Simulation summary

At the DFT-PBEsol level, a gallium dopant on a silicon site (6-fold site) in trigonal Ni12Zr2Si7 (P-3, no. 147) (1 out of 14) (remark: doubtful: the average over energy may be far from the value at the Fermi level itself, and can even change the other way) shows a density of states within about 0.4 eV of the Fermi energy of 0.529 states/eV per atom.
According to DFT-r2SCAN, a neutral sodium-on-rubidium antisite in tetragonal ZrNaRb2OF5 (I4mm, no. 107) (relative to the pure elements, supercell of 30 atoms) has an energy of formation of 0.7 eV.
At the DFT-r2SCAN level, a neutral tin-on-tellurium antisite in rhombohedral Sn2AgTeSe3 (R-3m, no. 166) (simulation box of 28 atoms) shows a density of states within about 0.4 eV of the Fermi energy of 0.301 states/eV per atom.
According to DFT-r2SCAN, a zinc dopant on a copper site (site 2 of 2) in monoclinic Cu2I3 (Cc, no. 9) (1 out of 12) has a density of states within about 0.4 eV of the Fermi energy of 0.804 states/eV per atom.
According to DFT-HSE06, a neutral aluminum-on-platinum antisite in tetragonal Al4PtIr3 (P4/mmm, no. 123) (simulation box of 32 atoms) has a density of states within about 0.4 eV of the Fermi energy of 0.189 states/eV per atom.
According to r2SCAN+SOC, tetragonal BiSn3Mg4Sr2 (P-4m2, no. 115) has a density of states within about 0.4 eV of the Fermi energy of 0.146 states/eV per atom.
At the r2SCAN+rVV10 level, a neutral vacancy on the rubidium sublattice (8-fold site) in tetragonal PtRb3O4 (I4/mmm, no. 139) (relative to the pure elements, supercell of 32 atoms) shows an energy of formation of 3.8 eV.
According to r2SCAN+D3(BJ), tetragonal VNbB (I4/mmm, no. 139) has an atomic volume of 12 Å³/atom.